Cl6IrNaRb2 [No. 87] by PET-MAD-S 1.6 (machine-learned potential) → elastic stiffness constant C44 12.85 GPa, Poisson's ratio from the Hill-averaged bulk and shear moduli 0.253, vL (polycrystal) 3.570 km s⁻¹, S-wave velocity of the polycrystalline material 2.052 km s⁻¹, θD^el 229.0 K
Al3Co2Cu [No. 123] by PET-OMat-S (machine-learned potential) → elastic stiffness constant C44 119.6 GPa, Poisson's ratio from the Hill-averaged bulk and shear moduli 0.271, vL (polycrystal) 6.562 km s⁻¹, S-wave velocity of the polycrystalline material 3.680 km s⁻¹, θD^el 530.2 K
BeMg3Se4 [No. 160] by PET-OMat-S (machine-learned potential) → elastic stiffness constant C44 14.37 GPa, Poisson's ratio from the Hill-averaged bulk and shear moduli 0.338, vL (polycrystal) 4.642 km s⁻¹, S-wave velocity of the polycrystalline material 2.295 km s⁻¹, θD^el 264.1 K
CuIr3 [No. 166] by MACE-MPA-0 (machine-learned potential) → elastic stiffness constant C44 101.1 GPa, Poisson's ratio from the Hill-averaged bulk and shear moduli 0.307, vL (polycrystal) 5.143 km s⁻¹, S-wave velocity of the polycrystalline material 2.715 km s⁻¹, θD^el 375.1 K
tetragonal yttrium phosphate by PBEsol → elastic stiffness constant C44 74.15 GPa, Poisson's ratio from the Hill-averaged bulk and shear moduli 0.310, vL (polycrystal) 7.353 km s⁻¹, S-wave velocity of the polycrystalline material 3.860 km s⁻¹, θD^el 563.6 K
CdZnGe2Bi4 [I-4] by PET-OMat-S (machine-learned potential) → elastic stiffness constant C44 15.18 GPa, Poisson's ratio from the Hill-averaged bulk and shear moduli 0.348, vL (polycrystal) 2.699 km s⁻¹, S-wave velocity of the polycrystalline material 1.304 km s⁻¹, θD^el 133.6 K
AuNNi2Zn [No. 123] by PET-OMat-S (machine-learned potential) → elastic stiffness constant C44 35.84 GPa, Poisson's ratio from the Hill-averaged bulk and shear moduli 0.360, vL (polycrystal) 4.615 km s⁻¹, S-wave velocity of the polycrystalline material 2.158 km s⁻¹, θD^el 316.0 K
MgO2Sr [No. 152] by MACE-MPA-0 (machine-learned potential) → elastic stiffness constant C44 36.02 GPa, Poisson's ratio from the Hill-averaged bulk and shear moduli 0.304, vL (polycrystal) 5.918 km s⁻¹, S-wave velocity of the polycrystalline material 3.139 km s⁻¹, θD^el 416.8 K
Cd4SSe2Te [No. 160] by PET-OMat-S (machine-learned potential) → elastic stiffness constant C44 13.40 GPa, Poisson's ratio from the Hill-averaged bulk and shear moduli 0.341, vL (polycrystal) 3.490 km s⁻¹, S-wave velocity of the polycrystalline material 1.716 km s⁻¹, θD^el 183.7 K
AsKOSr2 [No. 123] by SevenNet-l3i5+D3(BJ) (machine-learned potential) → elastic stiffness constant C44 17.77 GPa, Poisson's ratio from the Hill-averaged bulk and shear moduli 0.253, vL (polycrystal) 4.486 km s⁻¹, S-wave velocity of the polycrystalline material 2.581 km s⁻¹, θD^el 292.4 K
Ag3LiSe4Zr [No. 215] by LDA+U → elastic stiffness constant C44 12.79 GPa, Poisson's ratio from the Hill-averaged bulk and shear moduli 0.322, vL (polycrystal) 3.329 km s⁻¹, S-wave velocity of the polycrystalline material 1.705 km s⁻¹, θD^el 196.9 K
GaKSi [No. 194] by PET-MAD-S 1.6+D3(BJ) (machine-learned potential) → elastic stiffness constant C44 19.24 GPa, Poisson's ratio from the Hill-averaged bulk and shear moduli 0.185, vL (polycrystal) 5.180 km s⁻¹, S-wave velocity of the polycrystalline material 3.220 km s⁻¹, θD^el 356.9 K
B4CaZr [No. 191] by PET-OMat-S (machine-learned potential) → elastic stiffness constant C44 121.2 GPa, Poisson's ratio from the Hill-averaged bulk and shear moduli 0.160, vL (polycrystal) 9.161 km s⁻¹, S-wave velocity of the polycrystalline material 5.829 km s⁻¹, θD^el 851.8 K
Ag3VSSe3 [R3m] by PET-OMAD-S+D3(BJ) (machine-learned potential) → elastic stiffness constant C44 15.82 GPa, Poisson's ratio from the Hill-averaged bulk and shear moduli 0.337, vL (polycrystal) 2.854 km s⁻¹, S-wave velocity of the polycrystalline material 1.413 km s⁻¹, θD^el 161.4 K
indium phosphate [No. 141] by SevenNet-0+D3(BJ) (machine-learned potential) → elastic stiffness constant C44 67.32 GPa, Poisson's ratio from the Hill-averaged bulk and shear moduli 0.331, vL (polycrystal) 6.715 km s⁻¹, S-wave velocity of the polycrystalline material 3.377 km s⁻¹, θD^el 503.2 K
Ta2V2GeSi [P4mm] by SevenNet-0 (machine-learned potential) (remark: doubtful: the cell is unstable against strain in DFT) → elastic stiffness constant C44 55.50 GPa, Poisson's ratio from the Hill-averaged bulk and shear moduli 0.424
La2PdZnAs2O2 [P-4m2] by MACE-MPA-0 (machine-learned potential) → elastic stiffness constant C44 29.31 GPa, Poisson's ratio from the Hill-averaged bulk and shear moduli 0.330, vL (polycrystal) 4.248 km s⁻¹, S-wave velocity of the polycrystalline material 2.141 km s⁻¹, θD^el 270.5 K
As2KMg2Na [No. 99] by PET-OMAD-S (machine-learned potential) → elastic stiffness constant C44 11.30 GPa, Poisson's ratio from the Hill-averaged bulk and shear moduli 0.262, vL (polycrystal) 4.218 km s⁻¹, S-wave velocity of the polycrystalline material 2.396 km s⁻¹, θD^el 272.2 K
N2SrZn2 [No. 164] by PET-OMAD-S (machine-learned potential) → elastic stiffness constant C44 86.54 GPa, Poisson's ratio from the Hill-averaged bulk and shear moduli 0.222, vL (polycrystal) 6.083 km s⁻¹, S-wave velocity of the polycrystalline material 3.638 km s⁻¹, θD^el 507.6 K
CHfTeZr [No. 186] by PET-MAD-S 1.6 (machine-learned potential) → elastic stiffness constant C44 104.6 GPa, Poisson's ratio from the Hill-averaged bulk and shear moduli 0.210, vL (polycrystal) 5.276 km s⁻¹, S-wave velocity of the polycrystalline material 3.198 km s⁻¹, θD^el 403.1 K
GaAl3As3Sb [R3m] by GFN1-xTB (tight binding) → elastic stiffness constant C44 24.66 GPa, Poisson's ratio from the Hill-averaged bulk and shear moduli 0.290, Vickers hardness (empirical model) 3.736 GPa, vL (polycrystal) 4.333 km s⁻¹, S-wave velocity of the polycrystalline material 2.355 km s⁻¹, θD^el 274.5 K
Hf3O2S2Zr [No. 156] by MACE-MPA-0 (machine-learned potential) → elastic stiffness constant C44 73.80 GPa, Poisson's ratio from the Hill-averaged bulk and shear moduli 0.353, vL (polycrystal) 5.093 km s⁻¹, S-wave velocity of the polycrystalline material 2.429 km s⁻¹, θD^el 329.5 K
MgRhY2 [No. 123] by MACE-MPA-0 (machine-learned potential) → elastic stiffness constant C44 29.40 GPa, Poisson's ratio from the Hill-averaged bulk and shear moduli 0.308, vL (polycrystal) 4.099 km s⁻¹, S-wave velocity of the polycrystalline material 2.160 km s⁻¹, θD^el 249.2 K
AlGeO3 [No. 162] by PET-MAD-S 1.6 (machine-learned potential) → elastic stiffness constant C44 41.61 GPa, Poisson's ratio from the Hill-averaged bulk and shear moduli 0.277, vL (polycrystal) 7.379 km s⁻¹, S-wave velocity of the polycrystalline material 4.101 km s⁻¹, θD^el 599.1 K
BaBiPO6 [P312] by MACE-MPA-0 (machine-learned potential) → elastic stiffness constant C44 27.74 GPa, Poisson's ratio from the Hill-averaged bulk and shear moduli 0.319, vL (polycrystal) 4.741 km s⁻¹, S-wave velocity of the polycrystalline material 2.442 km s⁻¹, θD^el 327.5 K
Ba3Cu2Mg2P4 [No. 164] by PET-MAD-S 1.6 (machine-learned potential) → elastic stiffness constant C44 40.87 GPa, Poisson's ratio from the Hill-averaged bulk and shear moduli 0.227, vL (polycrystal) 4.877 km s⁻¹, S-wave velocity of the polycrystalline material 2.899 km s⁻¹, θD^el 331.1 K
CdHg4S5 [No. 160] by PET-MAD-S 1.6 (machine-learned potential) → elastic stiffness constant C44 10.36 GPa, Poisson's ratio from the Hill-averaged bulk and shear moduli 0.397, vL (polycrystal) 3.223 km s⁻¹, S-wave velocity of the polycrystalline material 1.331 km s⁻¹, θD^el 151.3 K
MoTa2V [No. 225] by BEEF-vdW → elastic stiffness constant C44 56.64 GPa, Poisson's ratio from the Hill-averaged bulk and shear moduli 0.360, vL (polycrystal) 4.775 km s⁻¹, S-wave velocity of the polycrystalline material 2.236 km s⁻¹, θD^el 294.4 K
InNi3Sn2 [No. 191] by PBEsol → elastic stiffness constant C44 57.10 GPa, ħω_p (directional average) 4.439 eV, Drude plasma frequency for light polarized in the basal plane 3.062 eV, Drude plasma frequency for light polarized along c 6.354 eV, orientationally averaged ρλ figure of merit 16.79 10⁻¹⁶ Ω m², ρ0λ within the basal plane 26.43 10⁻¹⁶ Ω m²
S2Se2TeZn5 [No. 119] by Stillinger-Weber (force field) → elastic stiffness constant C44 31.37 GPa, Poisson's ratio from the Hill-averaged bulk and shear moduli 0.339, vL (polycrystal) 5.046 km s⁻¹, S-wave velocity of the polycrystalline material 2.492 km s⁻¹, θD^el 293.4 K
BeCd2S8Zn5 [No. 160] by MACE-MPA-0 (machine-learned potential) → elastic stiffness constant C44 21.58 GPa, Poisson's ratio from the Hill-averaged bulk and shear moduli 0.325, vL (polycrystal) 4.984 km s⁻¹, S-wave velocity of the polycrystalline material 2.540 km s⁻¹, θD^el 307.8 K
BeOsSn [No. 107] by N12 → elastic stiffness constant C44 138.9 GPa, Poisson's ratio from the Hill-averaged bulk and shear moduli 0.237, vL (polycrystal) 5.185 km s⁻¹, S-wave velocity of the polycrystalline material 3.043 km s⁻¹, θD^el 415.0 K